DFT results

| Compound | System | Functional | Remark | Result |
|---|---|---|---|---|
| EtNH2 adsorbed on bare Mo(110) | coverage 0.89 per nm², intact | r2SCAN+rVV10 | - | surface distortion energy 0.10 eV; energy cost of distorting the adsorbate from its free geometry to its adsorbed geometry 0.02 eV; E$_{int}$ between the deformed adsorbate and surface -1.58 eV; non-local van der Waals contribution to the adsorption energy -0.30 eV |
| SiI$_{4}$/CoSi$_{2}$(111) adsorption system, bare substrate with Si-Co-Si trilayer termination | coverage 0.91 per nm², intact | r2SCAN+rVV10 | at best metastable, as a reacted form is lower in r2SCAN+rVV10 | surface distortion energy 0.62 eV; energy cost of distorting the adsorbate from its free geometry to its adsorbed geometry 1.97 eV; E$_{int}$ between the deformed adsorbate and surface -4.21 eV; non-local van der Waals contribution to the adsorption energy -0.82 eV; ΔZPE_ads -0.02 eV; ω$_{max}$ of the adsorbate (harmonic) 414 cm-1 |
| SiH4 adsorbed on bare Al(111) | coverage 0.91 per nm², intact | r2SCAN+rVV10 | - | surface distortion energy 0.00 eV; energy cost of distorting the adsorbate from its free geometry to its adsorbed geometry 0.00 eV; E$_{int}$ between the deformed adsorbate and surface -0.19 eV; non-local van der Waals contribution to the adsorption energy -0.12 eV; ΔZPE_ads 0.01 eV; ω$_{max}$ of the adsorbate (harmonic) 2227 cm-1 |
| benzotriazole adsorbed on Si(100)-(2×1), with one Cl on each dimer atom | coverage 0.85 per nm², intact | r2SCAN+rVV10 | - | surface distortion energy 0.01 eV; energy cost of distorting the adsorbate from its free geometry to its adsorbed geometry 0.00 eV; E$_{int}$ between the deformed adsorbate and surface -0.42 eV; non-local van der Waals contribution to the adsorption energy -0.28 eV |
| 3-hexyne adsorbed on dried amorphous SiO2, with strained, exposed Si and 1.4 free OH per nm² | coverage 0.69 per nm², intact | r2SCAN+rVV10 | one small patch, and a learned potential made the glass; the surface is metastable, as it has a lower form; at best metastable, as a reacted form is lower in r2SCAN+rVV10 | surface distortion energy 0.70 eV; energy cost of distorting the adsorbate from its free geometry to its adsorbed geometry 0.05 eV; E$_{int}$ between the deformed adsorbate and surface -1.62 eV; non-local van der Waals contribution to the adsorption energy -0.40 eV |
| Hf(OMe)4 adsorbed on hydroxylated anatase TiO2(001), with 4.7 terminal OH per nm² | coverage 0.78 per nm², intact | r2SCAN+rVV10 | the real surface's reconstruction is left out | surface distortion energy 2.89 eV; energy cost of distorting the adsorbate from its free geometry to its adsorbed geometry 2.63 eV; E$_{int}$ between the deformed adsorbate and surface -8.31 eV; non-local van der Waals contribution to the adsorption energy -0.92 eV |
| SiF$_{4}$ on an initially clean (100) surface of Si$_{0.5}$Ge$_{0.5}$ with tilted (buckled) dimers in a p(2×2) arrangement | coverage 0.82 per nm², intact | r2SCAN+rVV10 | one random arrangement of the alloy; at best metastable, as a reacted form is lower in r2SCAN+rVV10 | surface distortion energy 0.00 eV; energy cost of distorting the adsorbate from its free geometry to its adsorbed geometry 0.00 eV; E$_{int}$ between the deformed adsorbate and surface -0.32 eV; non-local van der Waals contribution to the adsorption energy -0.17 eV; ΔZPE_ads 0.01 eV; ω$_{max}$ of the adsorbate (harmonic) 1020 cm-1 |
| H$_{2}$ on an otherwise clean Pt(111) surface | coverage 0.94 per nm², intact | r2SCAN+rVV10 | at best metastable, as a reacted form is lower in r2SCAN+rVV10 | surface distortion energy 0.00 eV; energy cost of distorting the adsorbate from its free geometry to its adsorbed geometry 0.00 eV; E$_{int}$ between the deformed adsorbate and surface -0.08 eV; non-local van der Waals contribution to the adsorption energy -0.05 eV; ΔZPE_ads 0.03 eV; ω$_{max}$ of the adsorbate (harmonic) 4244 cm-1 |
| SiH(NMe2)3 adsorbed on TiN(111), with a full layer of O in the places of the next N, and H on one O in three | coverage 1.08 per nm², intact | r2SCAN+rVV10 | an idealized termination | surface distortion energy 0.17 eV; energy cost of distorting the adsorbate from its free geometry to its adsorbed geometry 0.23 eV; E$_{int}$ between the deformed adsorbate and surface -1.50 eV; non-local van der Waals contribution to the adsorption energy -0.66 eV |
| BuPO3H2 adsorbed on bare W(110) | coverage 0.67 per nm², intact | r2SCAN+rVV10 | at best metastable, as a reacted form is lower in r2SCAN+rVV10 | surface distortion energy 0.13 eV; energy cost of distorting the adsorbate from its free geometry to its adsorbed geometry 0.43 eV; E$_{int}$ between the deformed adsorbate and surface -2.55 eV; non-local van der Waals contribution to the adsorption energy -0.65 eV |
| atomic N adsorbed on aminated monoclinic HfO2(001), with 3.8 bridging NH2 and 3.8 bridging OH per nm² | coverage 0.95 per nm² | r2SCAN+rVV10 | the surface is metastable, as it has a lower form; at best metastable, as a reacted form is lower in r2SCAN+rVV10; a bond of the surface opens | surface distortion energy 3.07 eV; E$_{int}$ between the deformed adsorbate and surface -4.64 eV; non-local van der Waals contribution to the adsorption energy -0.12 eV; ΔZPE_ads 0.11 eV; ω$_{max}$ of the adsorbate (harmonic) 1186 cm-1 |
| O$_{2}$ on the hydroxylated (111) surface of cubic bixbyite In$_{2}$O$_{3}$, 3.4 bridging OH nm⁻² | coverage 0.56 per nm², intact | r2SCAN+rVV10 | - | surface distortion energy 0.00 eV; energy cost of distorting the adsorbate from its free geometry to its adsorbed geometry 0.00 eV; E$_{int}$ between the deformed adsorbate and surface -0.24 eV; non-local van der Waals contribution to the adsorption energy -0.13 eV; ΔZPE_ads 0.02 eV; ω$_{max}$ of the adsorbate (harmonic) 1592 cm-1 |
| BF$_{3}$ on clean NiSi(010) (Pnma setting, b the shortest axis) | coverage 0.89 per nm², intact | r2SCAN+rVV10 | the thin slab distorts; the surface is metastable, as it has a lower form; at best metastable, as a reacted form is lower in r2SCAN+rVV10 | surface distortion energy 0.00 eV; energy cost of distorting the adsorbate from its free geometry to its adsorbed geometry 0.01 eV; E$_{int}$ between the deformed adsorbate and surface -0.29 eV; non-local van der Waals contribution to the adsorption energy -0.16 eV; ΔZPE_ads 0.01 eV; ω$_{max}$ of the adsorbate (harmonic) 1452 cm-1 |
| Hf(NEtMe)4 adsorbed on bare Ru(0001) | coverage 0.63 per nm², intact | r2SCAN+rVV10 | - | surface distortion energy 0.56 eV; energy cost of distorting the adsorbate from its free geometry to its adsorbed geometry 1.68 eV; E$_{int}$ between the deformed adsorbate and surface -6.26 eV; non-local van der Waals contribution to the adsorption energy -1.76 eV |
| SF$_{6}$ on freestanding 1L-MoS$_{2}$ | coverage 0.72 per nm², intact | r2SCAN+rVV10 | - | surface distortion energy 0.00 eV; energy cost of distorting the adsorbate from its free geometry to its adsorbed geometry 0.00 eV; E$_{int}$ between the deformed adsorbate and surface -0.22 eV; non-local van der Waals contribution to the adsorption energy -0.18 eV |
| MoF$_{6}$ on an initially clean (110) surface of NiAl | coverage 1.08 per nm², intact | r2SCAN+rVV10 | partly dissociated, with a bond stretched by over 18% | surface distortion energy 0.55 eV; energy cost of distorting the adsorbate from its free geometry to its adsorbed geometry 6.02 eV; E$_{int}$ between the deformed adsorbate and surface -9.80 eV; non-local van der Waals contribution to the adsorption energy -0.45 eV |